Simulation summary

We ran r2SCAN+rVV10 on a free-standing (001) slab of antipolar orthorhombic (Pbca) ZrO2 with 6 cation layers (hkl in the 10.1 × 5.3 × 5.1 Å cell setting, 5 H2O/53 Å² adsorbed on each face) (remark: this method missed its lab check; the bare film is only metastable) and found that its energy change from the bare film (per H2O taken up, negative if favorable) is -1.587 eV.